Calculated properties

Q: What does r2SCAN+rVV10 give for ThAsS in P4/nmm?
A: The atomic volume is 22 Å^3/atom.

Task: estimate the r2SCAN result for Al2WN4 in R-3.
Answer: formation energy from the elements -1.1 eV per atom

Task: estimate the r2SCAN result for YbW4C4 in I4/m.
Answer: formation energy from the elements -0.2 eV per atom

Task: estimate the HSE06+D3 result for GaTeI in P3m1.
Answer: calculated smallest direct band-gap energy E_g,dir 1.83 eV, mass per unit volume 5.38 g/cm³ and signed distance to the hull of all other phases (positive above) 19 meV atom⁻¹
In experiments on GaTeI (phase not stated), the density is 4.75 g/cm³.

Task: estimate the HSE06 result for Tl2BiInSe4 in R-3m.
Answer: calculated smallest direct band-gap energy E_g,dir 0.68 eV

Task: estimate the a learned potential, on a structure that the potential relaxed and DFT didn't result for Pt2HfS4 in I41/a.
Answer: volume of the MLFF-optimized structure without DFT optimization 17.48 Å^3/atom, MLIP formation energy (MLIP-relaxed structure, no DFT relaxation) -0.963 eV per atom and MLIP energy above competing phases (MLIP-relaxed structure, no DFT relaxation) 52 meV atom⁻¹

Task: estimate the Boltzmann equation in r2SCAN result for GaAl7N8 in Cm.
Answer: ratio of largest to smallest principal lattice thermal conductivity at 300 K from the phonon Boltzmann equation at the r²SCAN level 1.18, lattice thermal conductivity along the least conductive direction at 300 K (BTE, r2SCAN) 124.82 W m-1 K-1, ⟨Γ/ω⟩ (phonon BTE, r2SCAN, 300 K) 0.20 %, directionally averaged lattice thermal conductivity κ_L at 300 K from the r2SCAN phonon BTE 139.12 W m-1 K-1 and average lattice thermal conductivity at 300 K for a grain size of 20 nm (r2SCAN) 16.1 W m-1 K-1

Q: What does G0W0 from r2SCAN give for Ti3Mo in Immm?
A: The G0W0 quasiparticle lifetime of electrons 2 eV above the Fermi level is 4.3 fs, the electron λ_inel (2 eV, G₀W₀) is 1.4 nm, the electron λ_inel (5 eV, G₀W₀) is 0.5 nm, the hot-hole lifetime at 2 eV (G0W0) is 2.7 fs and the hot-hole inelastic mean free path λ_h at 2 eV from one-shot GW is 0.9 nm.

Task: estimate the HSE06 result for zinc metaborate in I-4 (temperature: 300).
Answer: κ_L,c (300 K, BTE, HSE06) 29.41 W m-1 K-1

Task: estimate the PBEsol result for Ba7La6Mg16Au18Te13 in P4/mmm.
Answer: mass per unit volume 7.91 g/cm³, signed distance to the hull of all other phases (positive above) 48 meV atom⁻¹ and electronic DOS g(E_F) 0.30 per eV per atom

Q: What does r2SCAN+rVV10 give for the (100) surface of Er2HfS5 in C2/m (remark: 4f levels left out)?
A: The ionization potential (IP) is 6.4 eV.

Task: estimate the r2SCAN result for MgZn3O4 in P-43m.
Answer: magnetization M 0.0 μB/atom

Q: What does r2SCAN give for ZrGe2O6 in P42/mnm?
A: The ε_∞ (r2SCAN) is 4.36.

Task: estimate the r2SCAN result for the (100) surface of Ca7(CN2)3F8 in C2/m.
Answer: surface energy per unit area 0.4 J/m^2

Q: What does r2SCAN give for BaAuSbTe3 in P21/c?
A: The magnetization M is 0.0 μB/atom.

Task: estimate the r2SCAN result for MgAg6Cd in Fm-3m.
Answer: bulk modulus K 92 GPa

Task: estimate the r2SCAN+U result for TlBaCuO2 in Pnma.
Answer: bulk modulus K 29 GPa

Task: estimate the r2SCAN result for the (010) surface of MgBe2O3 in Cmc21.
Answer: surface energy per unit area 1.4 J/m^2

Q: What does r2SCAN+rVV10 give for molybdenum sulfoselenide in P-3m1 (temperature: 300)?
A: The lattice thermal conductivity along the most conductive direction at 300 K (dispersion-corrected r2SCAN) is 68.3 W m-1 K-1, the isotropic average of the lattice thermal conductivity tensor at 300 K without isotopic disorder (phonon Boltzmann equation, r2SCAN meta-GGA) is 53.04 W m-1 K-1, the proportion of heat-carrying phonon scattering due to four-phonon interactions in an r2SCAN BTE calculation at 300 K is 2.0 %, the κ-weighted median phonon MFP (r2SCAN, BTE, 300 K) is 139.9 nm, the phononic thermal conductivity κ_ph parallel to the crystallographic a axis at 300 K from the BTE at the r2SCAN level is 68.25 W m-1 K-1 and the component of the lattice thermal conductivity tensor along b at 300 K (DFT-r2SCAN, BTE) is 68.25 W m-1 K-1.

Task: estimate the r2SCAN+U result for the (0001) surface plane of KScMo3O8 in P63mc (remark: may be polar).
Answer: surface energy per unit area 0.5 J/m^2

Task: estimate the r2SCAN+U result for WMo2O6 in P-31m (temperature: 300) (remark: without scattering by spins).
Answer: maximum directional κ_L at 300 K from the r2SCAN+U phonon Boltzmann transport equation 41.67 W m-1 K-1, average lattice thermal conductivity of the isotopically pure crystal at 300 K (BTE, r2SCAN+U) 35.49 W m-1 K-1, κ_L along a at 300 K (BTE, r2SCAN+U) 31.04 W m-1 K-1, lattice contribution to the thermal conductivity along b at 300 K (Peierls–Boltzmann equation, r2SCAN with a Hubbard U correction) 31.04 W m-1 K-1 and κ_L along c at 300 K (r2SCAN+U, phonon BTE) 41.67 W m-1 K-1

Task: estimate the r2SCAN, on the structure from HSEsol result for AgAu4I5 in C2221.
Answer: ion-clamped dielectric constant from the r2SCAN meta-GGA 5.44

Task: estimate the r2SCAN+rVV10 result for Cu(NH2)2 in C2/m.
Answer: atomic volume 8 Å^3/atom

Task: estimate the rev-vdW-DF2 result for KLiMgSbP in P4/nmm.
Answer: calculated E_gap 0.0 eV

Q: What does r2SCAN give for Mg2Pt3O8 in P63mc (temperature: 300)?
A: The lattice contribution to the thermal conductivity at 300 K, maximized over direction (Boltzmann equation, r2SCAN functional) is 23.60 W m-1 K-1, the isotropic average of the lattice thermal conductivity tensor at 300 K without isotopic disorder (phonon Boltzmann equation, r2SCAN meta-GGA) is 18.60 W m-1 K-1, the proportion of heat-carrying phonon scattering due to four-phonon interactions in an r2SCAN BTE calculation at 300 K is 3.2 %, the κ-weighted median phonon MFP (r2SCAN, BTE, 300 K) is 97.8 nm, the phononic thermal conductivity κ_ph parallel to the crystallographic a axis at 300 K from the BTE at the r2SCAN level is 23.60 W m-1 K-1 and the component of the lattice thermal conductivity tensor along b at 300 K (DFT-r2SCAN, BTE) is 23.60 W m-1 K-1.

Q: What does r2SCAN give for ScMgB4 in P6/mmm (spin-orbit: if heavy)?
A: The phonon-limited resistivity at 300 K along the most conductive direction (r2SCAN, with any spin-orbit correction) is 9.44 micro-ohm cm, the ρ_max/ρ_min over directions (r2SCAN, SOC-corrected where applicable) is 1.71, the electrical resistivity due to phonon scattering at 77 K in the Ziman approximation, using r2SCAN with any correction for spin-orbit interaction is 0.36 micro-ohm cm, the phonon-limited TCR at 300 K is 0.552 % per K, the Drude momentum relaxation time of electrons at 300 K in r2SCAN, with any spin-orbit coupling correction included is 20.2 fs and the plasma frequency (r2SCAN, with any SOC correction) is 4.71 eV.

Task: estimate the r2SCAN result for LaSbSiO6 in P-6c2 (temperature: 300).
Answer: lattice contribution to the thermal conductivity at 300 K, maximized over direction (Boltzmann equation, r2SCAN functional) 12.85 W m-1 K-1, isotropic average of the lattice thermal conductivity tensor at 300 K without isotopic disorder (phonon Boltzmann equation, r2SCAN meta-GGA) 12.67 W m-1 K-1, proportion of heat-carrying phonon scattering due to four-phonon interactions in an r2SCAN BTE calculation at 300 K 2.9 %, κ-weighted median phonon MFP (r2SCAN, BTE, 300 K) 50.1 nm, phononic thermal conductivity κ_ph parallel to the crystallographic a axis at 300 K from the BTE at the r2SCAN level 12.85 W m-1 K-1 and component of the lattice thermal conductivity tensor along b at 300 K (DFT-r2SCAN, BTE) 12.85 W m-1 K-1

Task: estimate the r2SCAN result for Li12Mg3Si4 in I-43d.
Answer: G-modulus 37.5 GPa and E 85 GPa

Q: What does HSE06 give for YHfONTe in P-3m1?
A: The calculated E_gap is 0.5 eV.

Task: estimate the r2SCAN+rVV10 result for Au3Ge5P6 in I-43m.
Answer: mass per unit volume 7.01 g/cm³, signed distance to the hull of all other phases (positive above) 58 meV atom⁻¹ and atomization energy per atom 3.84 eV per atom

Q: What does PBEsol give for Sc2CF in R-3m?
A: The magnetization M is 0.0 μB/atom.

Task: estimate the r2SCAN+rVV10 result for Ba2YSb3Te8 in P21/m.
Answer: wavenumber of the lowest optical phonon at the Γ point 21 cm^-1, ω_max(Γ) with LO–TO splitting 180 cm^-1 and average frequency ω_avg of the polar lattice vibrations 61 cm^-1